{"compound": "alpha-SnCsBr₃", "system": "+0.5% biaxial strain in the (110) plane", "method": "PBEsol", "remark": "doubtful: the gap is so narrow that the bands may be inverted", "average electron effective mass [m_e]": 0.07}